First-principles data

crystal  case  method  remark  result
amorphous In2O3  O atom (neighbours In at 2.10 Å (which has 6 O), In at 2.15 Å (6 O), In at 2.18 Å (5 O), In at 2.45 Å (6 O); 2.57 Å from the defect) at interstitial H (charge -1; as H on metal; nearest metals In at 1.9 Å, In at 2.0 Å, In at 2.8 Å, In at 3.3 Å and In at 3.6 Å)  LAK on r2SCAN geometries  such values missed their lab check; a learned potential made the glass; usually not the lowest form at this charge  ¹⁷O NMR quadrupolar coupling parameter C_Q 3.05 MHz; η (EFG) 0.68
a-In–Ga–Zn–O with cation ratio In:Ga:Zn = 4:1:1  O atom (bonded to 3 In; 1.81 Å from the defect) at interstitial H (charge -1; as a hydroxyl; nearest metals In at 2.5 Å, In at 2.7 Å, In at 2.8 Å, In at 3.2 Å and In at 3.3 Å)  LAK on r2SCAN geometries  such values missed their lab check; a learned potential made the glass; metals trap two of the electrons, and in HSE06 such forms are almost never as stable as charge +1; includes a lasting rearrangement of the glass  ¹⁷O NMR quadrupolar coupling parameter C_Q 3.84 MHz
a-Ga-Zn-O (cation ratio Ga:Zn = 1:5)  O atom (bonded to 1 Ga and 3 Zn; 3.81 Å from the defect) at interstitial H (charge -1; as H on metal; nearest metals Zn at 1.6 Å, Zn at 1.8 Å, Zn at 3.0 Å, Zn at 3.0 Å and Zn at 3.2 Å)  HSE06 on r2SCAN geometries  such values missed their lab check; a learned potential made the glass; usually not the lowest form at this charge  ¹⁷O NMR quadrupolar coupling parameter C_Q -2.59 MHz
a-In–Ga–Zn–O with cation ratio In:Ga:Zn = 2:1:3  O atom (bonded to 2 In and 2 Zn; 3.79 Å from the defect) at an O vacancy holding one H (charge +1; as H on metal; the missing O was bonded to 3 In and 1 Zn; nearest metals In at 2.0 Å, Zn at 2.3 Å, In at 2.4 Å, In at 2.5 Å and Zn at 2.8 Å)  HSE06 on r2SCAN geometries  such values missed their lab check; a learned potential made the glass  ¹⁷O NMR quadrupolar coupling parameter C_Q 3.46 MHz
a-In-Ga-O (cation ratio In:Ga = 1:2)  O atom (bonded to 3 Ga at 1.85 to 1.99 Å), defect-free, quenched sample 3  LAK on r2SCAN geometries  such values missed their lab check; a learned potential made the glass  ¹⁷O NMR quadrupolar coupling parameter C_Q 4.20 MHz
a-In–Ga–Zn–O with cation ratio In:Ga:Zn = 1:3:2  O atom (bonded to 1 In and 2 Zn; to 2 In and 2 Zn without the defect; 3.48 Å from the defect) at interstitial H (charge -1; as a hydroxyl; nearest metals Zn at 2.6 Å, Zn at 2.7 Å, Ga at 2.7 Å, In at 2.8 Å and Ga at 2.9 Å)  LAK on r2SCAN geometries  such values missed their lab check; a learned potential made the glass; metals trap two of the electrons, and in HSE06 such forms are almost never as stable as charge +1; the sign means little, as η is near 1  ¹⁷O NMR quadrupolar coupling parameter C_Q 1.82 MHz
a-In-Zn-O (cation ratio In:Zn = 5:1)  O atom (bonded to 3 In and 1 Zn; 2.68 Å from the defect) at an O vacancy with one H 2.3 Å away (charge -1; as H on metal; the missing O was bonded to 1 In and 2 Zn; the metals nearest to the vacant site are Zn at 1.5 Å, Zn at 1.6 Å, In at 1.8 Å, In at 3.0 Å and In at 3.7 Å)  HSE06 on r2SCAN geometries  such values missed their lab check; a learned potential made the glass; it may ionize in a larger cell; metals trap two of the electrons, and in HSE06 such forms are almost never as stable as charge +1  ¹⁷O NMR quadrupolar coupling parameter C_Q -2.08 MHz
a-Ga-Zn-O (cation ratio Ga:Zn = 5:1)  O atom (bonded to 3 Ga at 1.84 to 1.96 Å), defect-free, quenched sample 4  LAK on r2SCAN geometries  such values missed their lab check; a learned potential made the glass  ¹⁷O NMR quadrupolar coupling parameter C_Q 4.87 MHz
a-Ga2O3  O atom (bonded to 3 Ga; 2.48 Å from the defect) at interstitial H (charge +1; as a hydroxyl; nearest metals Ga at 2.3 Å, Ga at 2.6 Å, Ga at 2.7 Å, Ga at 2.7 Å and Ga at 2.9 Å)  HSE06 on r2SCAN geometries  such values missed their lab check; a learned potential made the glass  ¹⁷O NMR quadrupolar coupling parameter C_Q 4.76 MHz
amorphous In-Ga-Zn oxide (In:Ga:Zn = 2:1:1)  O atom (bonded to 1 In and 2 Ga; 3.41 Å from the defect) at interstitial H (charge -1; as a hydroxyl; nearest metals In at 2.4 Å, Ga at 2.5 Å, In at 2.8 Å, In at 2.8 Å and In at 3.2 Å)  r2SCAN  such values missed their lab check; a learned potential made the glass; it may ionize in a larger cell; metals trap two of the electrons, and in HSE06 such forms are almost never as stable as charge +1; includes a lasting rearrangement of the glass; the sign means little, as η is near 1  ¹⁷O NMR quadrupolar coupling parameter C_Q 4.92 MHz; η (EFG) 0.94
a-In–Ga–Zn–O with cation ratio In:Ga:Zn = 3:2:1  O atom (bonded to 2 In and 1 Ga at 1.83 to 2.13 Å) (the higher in coupling of 2 such), defect-free, quenched sample 5  r2SCAN with semicore states  such values missed their lab check; a learned potential made the glass  ¹⁷O NMR quadrupolar coupling parameter C_Q 5.85 MHz
a-In-Ga-O (cation ratio In:Ga = 2:1)  O atom (bonded to 3 In; 2.91 Å from the defect) at two interstitial H from a split H2 (charge 0; as one H on metal and a hydroxyl; the metals nearest to either H are In at 1.7 Å, Ga at 2.5 Å, In at 2.7 Å, In at 2.8 Å and In at 3.0 Å)  r2SCAN  such values missed their lab check; a learned potential made the glass  ¹⁷O NMR quadrupolar coupling parameter C_Q 5.08 MHz; η (EFG) 0.30